r2SCAN with semicore states gives a Ga atom (bonded to 5 O at 1.88 to 2.02 Å) in amorphous 1:4:1 indium-gallium-zinc oxide (defect-free, melt-quenched sample 7) (remark: such values missed their lab check; a learned potential made the glass; the sign means little, as η is near 1) a ⁷¹Ga quadrupolar coupling constant C_Q of 8.5 MHz.

r2SCAN meta-GGA predicts that a Ga atom (bonded to 5 O; 2.47 Å from the defect) at interstitial H (charge +1; as a hydroxyl; nearest metals Ga at 2.3 Å, Ga at 2.5 Å, Ga at 2.5 Å, Ga at 2.7 Å and Ga at 3.2 Å) in amorphous indium-gallium oxide (1:5 In:Ga) (remark: such values missed their lab check; a learned potential made the glass; the sign means little, as η is near 1) has a ⁷¹Ga quadrupolar coupling constant C_Q of 15.7 MHz and a quadrupole asymmetry parameter η of 0.96.

r2SCAN meta-GGA predicts that a Ga atom (bonded to 4 O; to 5 O without the defect; 3.18 Å from the defect) at an O vacancy holding two H (charge +2; as one H on metal and a hydroxyl; the missing O was bonded to 3 Ga; nearest metals Ga at 1.6 Å, Ga at 2.6 Å, Ga at 3.0 Å, Ga at 3.3 Å and Ga at 3.3 Å) in amorphous gallium-zinc oxide (5:1 Ga:Zn) (remark: such values missed their lab check; a learned potential made the glass) has a ⁷¹Ga quadrupolar coupling constant C_Q of -19.1 MHz and a quadrupole asymmetry parameter η of 0.67.

r2SCAN with semicore states gives a Ga atom (bonded to 4 O at 1.85 to 1.87 Å) in amorphous gallium-zinc oxide (2:1 Ga:Zn) (defect-free, melt-quenched sample 6) (remark: such values missed their lab check; a learned potential made the glass) a ⁷¹Ga quadrupolar coupling constant C_Q of 7.2 MHz.